Computed values

Q: What does HSE06 give for a Si vacancy near the SiO₂/4H-SiC interface, with SiO₂ on both polar faces (SiO₂ on carbon-face (0001̄) 4H-SiC, site in the SiC 1.3 Å away from interface 2, with 4 nearest-neighbour C) (remark: one site in one model; the defect moves or rebonds away from this site; this method missed its lab check)?
A: The transition level above valence band of 4H-SiC (+2/+1) is 1.19 eV, the transition level below conduction band of 4H-SiC (+2/+1) is 1.94 eV, the transition level above valence band of amorphous SiO2 (+2/+1) is 3.56 eV, the transition level below conduction band of amorphous SiO2 (+2/+1) is 3.91 eV, the transition level above valence band of 4H-SiC (+1/-1) is 2.55 eV and the transition level below conduction band of 4H-SiC (+1/-1) is 0.58 eV.